DFT results

monoclinic SrAuO2 (space group C2/m) by r2SCAN => elastic shear modulus 34.8 GPa, elastic modulus 93 GPa
MnNiSi2 (space group P21) by r2SCAN => elastic shear modulus 110 GPa, elastic modulus 276 GPa
rhombohedral Pb2HfZrO6 (space group R3) by r2SCAN => elastic shear modulus 59 GPa, elastic modulus 145 GPa
orthorhombic ScTcGa (space group Imma) by r2SCAN => elastic shear modulus 68 GPa, elastic modulus 178 GPa